Simulation summary

r²SCAN gives an ultrathin sheet of GeTe an electron affinity (EA) of 3.30 eV.

GGA-PBEsol predicts that an ultrathin sheet of MoSeTe (+1.2% biaxial strain in its plane) (remark: doubtful) has an electron affinity (EA) of 4.29 eV.

vdW-DF-cx gives an ultrathin sheet of ordered MoS₀.₅Se₁.₅ (+3% uniaxial strain along a shortest lattice vector, other dimensions held) (remark: doubtful) an electron affinity (EA) of 4.02 eV.

GGA-PBE predicts that a sheet of SnGeSe4 (+2.4% biaxial strain in its plane) has an electron affinity (EA) of 5.67 eV.

r²SCAN predicts that an ultrathin sheet of InSbSeTe₂ has an electron affinity (EA) of 4.94 eV.

HSE06@PBE predicts that a sheet of Bi2Te3 has an electron affinity (EA) of 4.29 eV.

GGA-PBE gives an ultrathin sheet of ordered InSe₀.₅S₀.₅ (remark: doubtful) an electron affinity (EA) of 4.48 eV.

r²SCAN predicts that an ultrathin sheet of tin telluride (SnTe₂) has an electron affinity (EA) of 5.37 eV.

PBE+D3(BJ) predicts that an ultrathin sheet of ordered Sb₂S₁.₅Te₁.₅ (remark: doubtful) has an electron affinity (EA) of 5.01 eV.

DFT-LDA gives an ultrathin sheet of lead oxide (PbO) an electron affinity (EA) of 2.36 eV.

GGA-PBE gives an ultrathin sheet of ordered GaTe₀.₅Se₀.₅ (remark: doubtful) an electron affinity (EA) of 4.35 eV.

GGA-PBE predicts that an ultrathin sheet of cadmium tin oxide (CdSn₅O₆) (on the lattice of MgSn5O6) (remark: doubtful) has an electron affinity (EA) of 2.77 eV.